We ran r2SCAN+rVV10 on Cl₆LaNa₂Tl in R3, no. 146 and found that its occupation n_3p per Cl atom is 5.6 and its centroid of the occupied Cl 3p PDOS (E_VBM = 0) is -1.65 eV.
When DyRu2Zn20 in Fd-3m is calculated with r²SCAN, the Dy 5d projected DOS at the Fermi level (states/eV per Dy atom) is 0.69, the Ru 4d projected DOS at the Fermi level (states/eV per Ru atom) is 0.61 and the Zn 3d projected DOS at the Fermi level (states/eV per Zn atom) is 0.008.
We ran r²SCAN on GaMn₈Ta₃ in P3m1, no. 156 and found that its ħω_p is 1.14 eV, its vF,rms is 1.17 ×10⁵ m/s, its bulk resistivity × electron mean free path is 48.3 ×10⁻¹⁶ Ω m², its ħω_p,min is 1.09 eV, its ωp,max is 1.24 eV and its electrical resistivity times electron mean free path (ρ·λ) for transport along the best axis is 41.7 ×10⁻¹⁶ Ω m².
We ran r²SCAN on MnNbTi in I4mm, no. 107 and found that its density of states at the Fermi level is 0.94 per eV per atom.
We ran r²SCAN on Rh5Zn2InB2 in P4/mbm and found that its optical dielectric constant (real part, 633 nm) is 2.2 and its imaginary part of the dielectric function at 633 nm is 18.
We ran r2SCAN+rVV10 on Bi₄Ti in P4/mcc, no. 124 and found that its elastic constant C11 is 57.9 GPa, its elastic constant C12 is 7.3 GPa, its elastic constant C13 is 34.9 GPa, its elastic constant C33 is 89.3 GPa, its elastic constant C44 is 23.3 GPa and its elastic constant C66 is 10.7 GPa.
When In₂Sn₂Sr in I4/mmm, no. 139 is calculated with r²SCAN, the modulus of the indium nuclear quadrupole coupling e²Qq/h is 147 MHz, the highest In NQR frequency is 24.5 MHz, the principal component of the electric field gradient at the tin site is -14.4 ×10²¹ V/m² and the EFG asymmetry parameter η at the Sn site is 0.00.
We ran r²SCAN on AsBaIr₂P in I4mm, no. 107 and found that its ρλ product along the least favorable axis is 15.6 ×10⁻¹⁶ Ω m².
When Br₃Pr in P6₃/m, no. 176 is calculated with r2SCAN+rVV10 shifted to the HSE06 gap, the n(E ⊥ c) at 589 nm is 2.12 and the index of refraction for c-polarized light (589 nm) is 2.17.
When HgSe₂Zn in R3m, no. 160 is calculated with r2SCAN+rVV10 shifted to the HSE06 gap, the n(E ⊥ c) at 589 nm is 2.87 and the index of refraction for c-polarized light (589 nm) is 3.09.
We ran r²SCAN on F₄Fr₃Rb in Cmmm, no. 65 and found that its electron effective mass is 0.37 m_0.
When Sr3Ir4Al4 in I-43m is calculated with r²SCAN, the ⟨ε2^inter⟩ (800–2500 nm) is 37.
We ran r²SCAN on Al₂CuRh in Cmme, no. 67 and found that its ħω_p is 2.17 eV, its vF,rms is 5.38 ×10⁵ m/s, its bulk resistivity × electron mean free path is 64.2 ×10⁻¹⁶ Ω m², its ħω_p,min is 1.97 eV, its ωp,max is 2.43 eV and its electrical resistivity times electron mean free path (ρ·λ) for transport along the best axis is 45.9 ×10⁻¹⁶ Ω m².
We ran r²SCAN on Rh₂UZn₂₀ in Fd3̄m, no. 227 and found that its ρ is 8.34 g/cm³.
We ran r²SCAN on As₂SSc₅ in Pnma, no. 62 and found that its density of states at the Fermi level is 0.62 per eV per atom.
When VMn2Si6 in C222 is calculated with r²SCAN, the V 3d projected DOS at the Fermi level (states/eV per V atom) is 0.21, the Mn 3d projected DOS at the Fermi level (states/eV per Mn atom) is 0.21 and the Si 3p projected DOS at the Fermi level (states/eV per Si atom) is 0.026.